When N(CH$_{3}$)$_{2}$ elimination from surface-bound Al(N(CH$_{3}$)$_{2}$)3I, giving adsorbed Al(N(CH$_{3}$)$_{2}$)2I and adsorbed N(CH$_{3}$)$_{2}$, on Al-terminated D023 ZrAl$_{3}$(110) is calculated with optB88-vdW//rev-vdW-DF2 (remark: the same calculation in rev-vdW-DF2 missed its lab check), the forward barrier E$_{a}$,fwd, referenced to the adsorbed reactant is 0.41 eV.
We ran r2SCAN ΔSCF on r2SCAN+rVV10 geometries on a C atom (in C5HF6O2; bonded to O and 2 C; one of 2 alike) of reacted hexafluoroacetylacetone (enol) (split into C5HF6O2 (on Hf) and H (on O)) on hydroxylated (001) surface of monoclinic HfO$_{2}$ with 7.6 bridging OH groups per nm² (at a coverage of 0.95/nm²) (remark: not checked against measurements; other products may be lower) and found that its initial-state part of the C 1s shift (relative to C bonded to O and 2 C in gaseous Hhfac, a mean over 2 such atoms) is -0.64 eV.
When an In atom (bonded to 5 O; 3.99 Å from the defect) at an O vacancy (charge +2; the missing O was bonded to 3 In; nearest metals In at 2.5 Å, In at 2.6 Å, In at 2.9 Å, Ga at 3.1 Å and In at 3.2 Å) in amorphous In-Ga-O with In:Ga = 3:1 is calculated with HSE06 on r2SCAN geometries (remark: such values missed their lab check, which had only other elements; a learned potential made the glass; includes a lasting rearrangement of the glass), the ¹¹⁵In quadrupole coupling C_Q (eQV_zz/h) is -346 MHz.
When the short-circuited Pt/BaTiO$_{3}$/Pt heterostructure (tetragonal P4mm film, all layers (001)-oriented) (17 cation planes thick, ending in TiO2, fcc Pt strained to fit the film, abrupt single-domain model, with Al in place of all the outermost cations at its top interface, polarized toward the top interface, at the interface that the polarization points toward) is calculated with r2SCAN+rVV10 (remark: not checked against measurements), the d$_{int}$ (last cation plane of the film to first plane of the electrode) is 2.18 angstrom, the buckling of the interfacial electrode plane is 0.00 angstrom, the Bader charge summed over the near half of the electrode, per interface area is 0.66 e/nm², the Bader atomic charge averaged over the film's outermost O atoms is -1.37 e and the Δz$_{max}$ of the film's O beyond its outermost cations is 0.07 angstrom.
When the gas-phase dissociative ionization e⁻ + RhCp(vtms)(CO) → Rh(vtms)(CO)⁺ (rearranged) + Cp + 2 e⁻ (vtms: vinyltrimethylsilane) is calculated with r2SCAN-D4//ωB97X-D3(BJ) (remark: not checked against measurements), the thermodynamic threshold (T = 0 K) is 9.87 eV.
When cyclo[CH$_{2}$CHCHCHCHCHCHCH]_ad + O_ad → cyclo[CCHCH$_{2}$CHCHCHCHCH]_ad + OH_ad on the (100) surface of Rh is calculated with rev-vdW-DF2 (remark: this method missed its lab check), the transition-state energy relative to the separately adsorbed reactants is 1.03 eV.
We ran HSE on the Ti$_\text{B}$ defect in cubic BN in #216 (ground-state structure at each charge state q) (remark: not checked against measurements) and found that its (0/+) level relative to the valence band maximum is 3.26 eV, its shift per unit pressure of the (+1/0) defect level measured from the valence band edge, E$_{T}$ − E$_{V}$ is 5 meV/GPa and its pressure coefficient of the (+1/0) transition level relative to the conduction band, as depth below the CBM is -2 meV/GPa.
When CH$_{2}$CN(ads) → CHCN(ads) + H(ads) on CoSi$_{2}$(110) with mixed Co/Si termination is calculated with harmonic transition-state theory on RPBE//rev-vdW-DF2, the log₁₀ of the forward rate constant k$_{f}$ (s⁻¹) at 200 °C is 6.0, the log₁₀ of the forward rate constant k$_{f}$ (s⁻¹) at 300 °C is 7.3, the log₁₀ of the forward rate constant k$_{f}$ (s⁻¹) at 400 °C is 8.2 and the base-10 logarithm of the per-site reverse rate constant in s⁻¹ at 300 °C and unit coverages is 8.0.
When Ru(cod)(CO)$_{3}$/CH$_{3}$CH$_{2}$I thermal ALD of Ru on Ru(0001) with an additional H$_{2}$ step after each CH$_{3}$CH$_{2}$I pulse (doses: 10 Pa for 2 s then 100 Pa for 10 s then 100 Pa for 10 s, with 5 s purges, cod: 1,5-cyclooctadiene) is calculated with a mean-field microkinetic model on r2SCAN+rVV10//rev-vdW-DF2 (worse than guessing on published processes) (remark: this model missed its lab check; the model has no sink for the precursor's carbon, so any that stays limits growth; self-limited growth, with solid C favoured), the net growth per cycle of ruthenium at a deposition temperature of 400 °C is 1.0 atoms/nm².
We ran r2SCAN+rVV10 on r2SCAN geometries on cleavage through a sheet of Zn on Mo sites in the (100) plane of Mo in Im-3m (2.52 Zn per nm² or 1 per 4 primitive cells of the plane, neutral cell, cut between atomic planes 1.58 Å apart) (remark: not checked against measurements; r2SCAN probably overstates the clean faces' magnetism) and found that its relaxed work of separation W$_{sep}$ (both surfaces combined) is 6.69 J/m².
When gaseous TaCl2(OH) (name: dichloro(hydroxo)tantalum) is calculated with binary-encounter-Bethe (BEB) theory on G0W0 levels//ωB97X-D3(BJ) (remark: not checked against measurements; a ground state's spin is unsure; spin-contaminated), the ionization rate constant K$_{iz}$ for Maxwellian electrons at T$_{e}$ = 2 eV is 1e-15 m³/s, the ionization rate constant K$_{iz}$ for Maxwellian electrons at T$_{e}$ = 3 eV is 5.5e-15 m³/s, the ionization rate constant K$_{iz}$ for Maxwellian electrons at T$_{e}$ = 5 eV is 2.7e-14 m³/s and the ionization rate constant K$_{iz}$ for Maxwellian electrons at T$_{e}$ = 10 eV is 1.2e-13 m³/s.
We ran TASK on r2SCAN geometries on Si-doped InSb (F-43m, 4.5×10²⁰ cm⁻³, 3.12% of In sites substituted) (regular array of uncharged dopant atoms, r2SCAN+rVV10-optimized cell of the undoped host, spin-orbit effects omitted) (remark: the same calculation in HSE06 missed its lab check; the sampled k-points may miss some valleys) and found that its optical effective mass of the conduction electrons is 0.190 mₑ and its bare plasma energy is 1.81 eV.
We ran ωB97M-V/SMD//B3LYP-D4 on the aqueous cleavage of the Ge-O bond of Ge(OH)-OGeOH (a cluster model of GeO) by HF2⁻ (3 further explicit waters, etchant at 1 mol/L, an alternative to the lowest path found, associative path) (remark: this method missed its lab check; rough, as a constrained structure stands in for a saddle) and found that its Gibbs free energy barrier at 25 °C (largest rise from the reactants or any preceding minimum) is 67.5 kJ/mol.
We ran LAK on r2SCAN geometries on a Zn atom (bonded to 4 O; 3.70 Å from the defect) at an O vacancy (charge 0; the missing O was bonded to 1 Ga and 2 Zn; nearest metals Ga at 1.5 Å, Zn at 1.5 Å, Zn at 1.8 Å, Ga at 3.1 Å and Zn at 3.2 Å) in amorphous Ga-Zn-O with Ga:Zn = 1:5 (remark: such values missed their lab check; a learned potential made the glass) and found that its ⁶⁷Zn quadrupole coupling constant (C_Q) is 32.0 MHz.
We ran harmonic transition-state theory on optB88-vdW//rev-vdW-DF2 on the reaction Al(CH3CH(CH2)CH3)3I* → Al(CH3CH(CH2)CH3)3* + I* on Al/Cu-terminated θ-CuAl2(101) (remark: the same calculation in rev-vdW-DF2 missed its lab check on barriers; no saddle was found on the path) and found that its log₁₀ of the forward rate constant k$_{f}$ (s⁻¹) at 200 °C is 12.4, its log₁₀ of the forward rate constant k$_{f}$ (s⁻¹) at 300 °C is 12.7, its log₁₀ of the forward rate constant k$_{f}$ (s⁻¹) at 400 °C is 13.0 and its base-10 logarithm of the per-site reverse rate constant in s⁻¹ at 300 °C and unit coverages is 9.9.
We ran r2SCAN+rVV10 on rescaled r2SCAN geometries on the P$_\text{i}$ defect in cubic Pt in #225 (most stable position, P coordination: 6 Pt, P source: P2(g)) (remark: not checked against measurements; run without spin, though r2SCAN would give the crystal moments) and found that its dissolution energy neglecting zero-point vibrations is -0.50 eV and its zero-point-corrected dissolution energy (zero-point term from r²SCAN) is -0.44 eV.
We ran ωB97M-V/SMD//B3LYP-D4 on the fourth transition state in the aqueous cleavage of the Si-Ge bond of SiF3-Ge(GeH3)3 (a cluster model of SiGe) by OH⁻ (3 further explicit waters, etchant at 1 mol/L, associative path; at this point: H transfer) and found that its IAO net charge q(Si) of the central atom is 2.02 e and its IAO partial charge of the leaving germanium atom is -0.43 e.
We ran ωB97M-V/SMD//B3LYP-D4 with 12 explicit outer waters on the aqueous complexation of [Zr(OH)$_{2}$(H$_{2}$O)$_{6}$]²⁺ by C$_{10}$H$_{16}$N$_{2}$O$_{8}$ yielding [Zr(C$_{10}$H$_{14}$N$_{2}$O$_{8}$)(H$_{2}$O)$_{2}$]²⁺ + 6 H$_{2}$O (ligand, in any protonation state: ethylenediaminetetraacetate) (remark: not checked against measurements, and ωB97M-V/SMD's mean absolute error on binding constants is 2.5 log units; a species often fell apart among outer waters) and found that its log K$_{eq}$ at 25 °C is 14.4 and its standard Gibbs free energy change for the reaction at 25 °C is -82.0 kJ/mol.
When an O vacancy (charge 0; 0.7 Å into the amorphous SiO2 from the interface; nearest its centre are Si at 1.3 Å, Si at 1.4 Å and O at 2.4 Å) in a stack of Si$_{0.5}$Ge$_{0.5}$(001)/SiO$_{2}$ heterostructure with the Si$_{0.5}$Ge$_{0.5}$ epitaxially strained to Si is calculated with PBEsol on HSE06 geometries (remark: atoms' shifts narrowly missed their lab check; one small model of the interface; the alloy is an ordered stand-in), the initial-state Si 2p XPS shift produced by the defect at a single atomic site 1.3 Å from its center is 0.01 eV, the initial-state Si 2p XPS shift produced by the defect at a single atomic site 1.4 Å from its center is -0.08 eV, the initial-state O 1s XPS shift produced by the defect at a single atomic site 2.4 Å from its center is 0.08 eV, the initial-state O 1s core-level shift (CLS) in binding energy due to the defect for a single atom at 2.5 Å from its centre (lower in value of 2 inequivalent sites there) is -0.01 eV, the defect-induced ΔE$_{B}$(O 1s) (initial state, one atom 2.5 Å from the defect center, higher of 2 distinct values there) is 0.06 eV and the initial-state O 1s XPS shift produced by the defect at a single atomic site 2.6 Å from its center is 0.04 eV.
When one Cl atom captured by the C monovacancy in hexagonal AlTa$_{2}$C in #194 (Cl coordinated by 6 Ta and 6 C, vacancy formation energy included, Cl referenced to Cl$_{2}$ gas and removed C to elemental C) is calculated with r²SCAN (remark: not checked against measurements; a site further from the vacancy may bind it more), the dissolution energy neglecting zero-point vibrations is 5.46 eV and the heat of solution with zero-point correction is 5.51 eV.
We ran HISS on vanadium at the gallium position in β-Ga$_{2}$O$_{3}$ (Ga site with 6 O ligands, mean bond length 2.00 Å, net spin moment 0 μB when the charge is +2 and 1 μB when it is +1, metastable geometry at charge +2) (remark: the host also self-traps holes; such barriers missed their lab check, and real ones can be far lower) and found that its classical hole capture barrier at charge +1 from the configuration coordinate diagram is 0.00 eV and its activation barrier for capture of a hole at charge +1, Marcus model is 0.01 eV.
We ran HSE06-D3(BJ)//r2SCAN+rVV10 on the ligand transfer F* + AlCl(CH3)2 → Cl* + AlF(CH3)2, which hands Cl to a top Al atom (originally bonded to 6 F; already with 1 Cl in place of as many F) on α-AlF3(01-12) at its sixfold site (1.92 nm² cell) (remark: not checked against measurements; the ligand ends on another atom) and found that its reaction energy from the separated reactants to the separated products is 0.10 eV.
When the reaction Hf-N + H2 → Hf-H + H-N of one molecule with one Hf-N bond in amorphous phase of Hf$_{2}$Si$_{2}$O$_{5}$N$_{2}$ (one typical bond, r = 2.41 Å, θ(Hf–N–X) = 90°/97°/129°, nearest neighbors of attacked Hf: 5 O and 3 N, of leaving N: 2 Si and 2 Hf) is calculated with r2SCAN+rVV10 (remark: a learned potential made the glass; other bonds change too; the attacked bond doesn't fully break; the search may have missed a lower form; the product is barely a minimum), the ZPE correction to the reaction energy (from the gas-phase molecule and pristine glass) is 0.23 eV.
When gaseous GeMe3(NMe2) (name: (dimethylamino)trimethylgermane) is calculated with G0W0@ωB97X-D3(BJ)//ωB97X-D3(BJ), the IE of occupied level 1, numbered from the top with degenerate levels merged is 8.2 eV, the IE of occupied level 2, numbered from the top with degenerate levels merged is 10.6 eV, the IE of occupied level 3, numbered from the top with degenerate levels merged is 11.3 eV, the IE of occupied level 4, numbered from the top with degenerate levels merged is 12.8 eV, the IE of occupied level 5, numbered from the top with degenerate levels merged is 13.7 eV and the IE of occupied level 6, numbered from the top with degenerate levels merged is 13.9 eV.